{"compound": "PdNb2Te6", "space_group": "C2/m", "system": "-3% strain applied along the [010] axis", "method": "r²SCAN+rVV10", "D(E) averaged from about 0.2 eV below to about 0.2 eV above EF [states/eV per atom]": 0.220, "energy relative to the unstrained structure [meV per atom]": 6.486, "σ_uniaxial (tensile > 0) [GPa]": -2.652}
{"compound": "Ti3Si5C8", "space_group": "P3m1", "system": "ε_biax = +1% in the (11-20) plane", "method": "PBEsol", "average volume per atom [Å^3/atom]": 11.5}
{"compound": "HfCrN", "space_group": "P4/nmm", "method": "HSE06", "average volume per atom [Å^3/atom]": 11.7}
{"compound": "In2CuVS4", "space_group": "Amm2", "method": "HSEsol", "net spin moment [Bohr magnetons per atom]": 0.25}
{"compound": "FeIr3Ga2", "space_group": "P4/mmm", "system": "ε_biax = +1% in the (110) plane", "method": "PBEsol", "net spin moment [Bohr magnetons per atom]": 0.66}
{"compound": "C48H20Cl4", "space_group": "P-1", "system": "at 4 GPa", "method": "r²SCAN+D3(BJ)", "minimum optical phonon frequency ω_min at the Γ point (imaginary modes negative) [1/cm]": 51.39}
{"compound": "La2Pd3CuIn4", "space_group": "P-4m2", "method": "PET-OMAD-S (machine-learned potential)", "enthalpy of formation [eV atom⁻¹]": -0.54}
{"compound": "Co3Ni2Cu2", "space_group": "R3m", "system": "at 9 GPa", "method": "MS-B86bl", "D(E) averaged from about 0.2 eV below to about 0.2 eV above EF [states/eV per atom]": 0.729, "spin polarization around the Fermi energy [%]": -59.71, "maximum local spin moment [μB]": 1.791}
{"compound": "arsenic trisulfide", "space_group": "P2_1/m", "system": "lattice parameters set to Sb2S3 values", "method": "HSE06+BSE", "median optical transition energy E_med [eV]": 2.189}
{"compound": "Mg2Sn3ZnO6", "space_group": "Pm", "method": "r²SCAN-L", "median optical transition energy E_med [eV]": 5.027}
{"compound": "KPrS2", "space_group": "R-3m", "method": "r²SCAN+SOC", "maximum local spin moment [μB]": 1.853, "magnitude of the largest atomic orbital magnetic moment [μB]": 0.343}
{"compound": "CClN", "space_group": "Pmmn", "system": "at 4.5 GPa", "method": "r²SCAN+D3(BJ)", "orientationally averaged effective hole mass (harmonic average) [mₑ]": 1.870}